formula; space group; method; remark; theoretical density [g/cm³]; measured
LuAgS2; I4_1/amd, tetragonal; r2SCAN; -; 6.84; -
UFe2Al10; Cmcm, orthorhombic; r2SCAN; -; 5.16; -
Mn2Ru; P63/mmc; r2SCAN; -; 9.11; -
LaY4Al; P4/mmm, tetragonal; r2SCAN; -; 4.64; -
GeV4Te8; F-43m, cubic; r2SCAN+rVV10; -; 6.27; -
LaCuSn2; Cmcm, orthorhombic; r2SCAN; -; 7.47; -
Ti3Pd4Sn2; P-3m1, trigonal; r2SCAN; -; 8.96; -
Ba5La; P2/m, monoclinic; r2SCAN; -; 3.81; -
Ba2CaMoO6; C2/m; r2SCAN; -; 5.70; -
Ba2ScUO6; Fm-3m, cubic; r2SCAN+U; -; 7.04; -
Ba2AlGe3; Pmm2; r2SCAN; -; 5.11; -
SrNiIrSi2; I-4m2, tetragonal; r2SCAN; -; 7.56; -
BaMgAg2Au4; R-3m, rhombohedral; r2SCAN; elastically unstable; 10.9; -
PbTe; I4/mmm, tetragonal; r2SCAN+rVV10; elastically unstable; 7.64; PbTe (altaite, Fm-3m): density = 8.2 g/cm³
U4Os7Ge6; Im-3m, cubic; r2SCAN; -; 15.5; -
Ti6IrAu; Pm-3; r2SCAN; -; 8.72; -